RPBE on r2SCAN geometries run on Ag on W's site in amorphous Ru46W28N26, mean over sites (remark: not checked against measurements; a learned potential made the glass; only 2 sites gave a value; sites were chosen for an easy hop of the host's atom) finished: attractive interaction energy with a neighbouring W vacancy (negative if repulsive) = -0.22 eV
r2SCAN run on Zn on W's site in amorphous W4N, mean over sites (remark: not checked against measurements; a learned potential made the glass; only 2 sites gave a value; sites were chosen for an easy hop of the host's atom) finished: attractive interaction energy with a neighbouring W vacancy (negative if repulsive) = 0.06 eV, Em (hop into adjacent W vacancy) = 0.36 eV, vacancy-hop activation energy relative to W self-diffusion (migration barrier difference minus binding energy) = -0.64 eV